## orthorhombic bismuth indium telluride BiIn₃Te₄ (Immm)
r²SCAN+rVV10 results
real relative permittivity (n² − k²) at 633 nm: 1.7

## tetragonal calcium gold germanide CaAu₂Ge₂ (I4/mmm)
r2SCAN meta-GGA results
abs(C_Q) for Au: 49.7 MHz
highest-frequency Au NQR line: 24.9 MHz

## Ca2NiIr2 (Immm)
r2SCAN meta-GGA results
daylight transmittance of a 10 nm film: 30 %

## monoclinic Sr₂(CN₂)Cl₂ (C2/m), O_Cl defect, in the growth that favours it most
r²SCAN with HSE06 band edges results
defect formation enthalpy with the Fermi energy at midgap: 1.81 eV